Calculated properties

Compound	Symmetry	Functional	Formation enthalpy [eV atom⁻¹]
K5Fr2O2Br3	I4/mmm, no. 139	r²SCAN+rVV10	-1.61
UP2O8Cl	C2/m, no. 12	DFT (r2SCAN)	-2.35
Rb2O2Br	C2/m, no. 12	r²SCAN+rVV10	-1.36
Cr6C3N	C2/m, no. 12	DFT (r2SCAN)	-0.11
NH6FeAs2O8	P-1, no. 2	r²SCAN+U	-1.12
Y2Pd5Ag	Pbam	DFT (r2SCAN)	-0.83
Fe8MgSc3	R3m, no. 160	DFT (r2SCAN)	-0.09
Al2ScB6	P6/mmm, no. 191	DFT (r2SCAN)	-0.34
AuPd8Ti2	C2/m, no. 12	DFT (r2SCAN)	-0.46
Ag3Rh2Mg3	P-62m, no. 189	DFT (r2SCAN)	-0.21
Pt14AuIn	Amm2	DFT (r2SCAN)	-0.05
VPbNa2Br6	R3, no. 146	r²SCAN+U+rVV10	-1.35